First-principles data

## Rb5Fe3O6 (I-42d)
r²SCAN+U shifted to the HSE06 gap results
direct absorption edge (α = 1 μm⁻¹): 3.71 eV
calculated excess of the optical onset over the energy gap: 0.83 eV
direct absorption edge (α = 10 μm⁻¹): 3.82 eV
optical absorption coefficient for vertical transitions at a wavelength of 589 nm: 0.00 per μm
ideal PCE at 0.5 μm absorber thickness (direct transitions only): 0.5 %

## Ni2ScTaO6 (R3)
hybrid DFT (HSE06) results
largest absolute integrated magnetization in any Ni atomic sphere: 1.70 μB